Task: estimate the HISS result for ordered Ga$_{0.2}$Al$_{0.8}$As (Cm, #8) (remark: doubtful).
Answer: CBM effective mass 0.31 m_e

Task: estimate the BLYP result for Ag2SiSe3 (Cmc21).
Answer: CBM effective mass 0.11 m_e

Task: estimate the HSE06 result for Li2RbPS4 (I-42m).
Answer: CBM effective mass 0.61 m_e

Task: estimate the TASK result for Pb$_7$Se$_6$Te (R3m, #160).
Answer: CBM effective mass 0.56 m_e

Task: estimate the rVV10 result for CaPb2Br2Cl4 (Cm).
Answer: CBM effective mass 0.61 m_e

Task: estimate the LDA+U result for Ti$_2$PbSnO$_6$ (I4mm, #107) (remark: doubtful).
Answer: CBM effective mass 1.08 m_e

Q: What does PBEsol give for Rb2InBr5 (P4/mmm)?
A: The CBM effective mass is 0.43 m_e.

Task: estimate the AK13 result for Mg$_3$Cd$_4$Se$_2$Te$_5$ (R3m, #160).
Answer: CBM effective mass 0.34 m_e

Task: estimate the TASK result for Ti2GeO6 (P-31m).
Answer: CBM effective mass 0.87 m_e

Q: What does PBEsol give for HfSr$_2$S$_4$ (I4/mmm, #139) (remark: doubtful)?
A: The CBM effective mass is 0.22 m_e.

Task: estimate the LDA result for 2H-CuAlO2 (P63/mmc).
Answer: CBM effective mass 0.70 m_e

Q: What does r²SCAN give for Na4SeS3 (P3m1)?
A: The CBM effective mass is 0.47 m_e.

Q: What does PBEsol give for cubic HfSnO$_3$?
A: The CBM effective mass is 0.24 m_e.

Task: estimate the r²SCAN result for K2Cd2STe2 (C2/m).
Answer: CBM effective mass 0.22 m_e

Q: What does HISS give for VNbSc$_2$O$_7$ (Cm, #8)?
A: The CBM effective mass is 1.28 m_e.

Q: What does r²SCAN give for HfIn$_2$Br$_6$ (C2/m, #12) (remark: doubtful)?
A: The CBM effective mass is 1.44 m_e.

Q: What does PBEsol give for SnBaF4 (Amm2, no. 38)?
A: The CBM effective mass is 0.56 m_e.

Q: What does TASK give for ordered CaGe$_{0.5}$Si$_{0.5}$N$_2$ (I-4, #82)?
A: The CBM effective mass is 1.71 m_e.

Task: estimate the r2SCAN-L result for Ga$_4$C$_3$ (R-3m, #166).
Answer: CBM effective mass 0.21 m_e

Task: estimate the r²SCAN result for HfZnMgO$_4$ (Cm, #8).
Answer: CBM effective mass 0.42 m_e

Q: What does PBEsol give for YLuO$_4$ (Cm, #8) (remark: doubtful)?
A: The CBM effective mass is 4.26 m_e.

Q: What does LDA give for MgBaC$_2$O$_6$ (R-3, #148)?
A: The CBM effective mass is 0.95 m_e.

Task: estimate the TASK result for LiNbTeO6 (R3).
Answer: CBM effective mass 0.62 m_e

Q: What does AM05 give for VCu$_2$LiS$_3$Se (Cm, #8)?
A: The CBM effective mass is 2.74 m_e.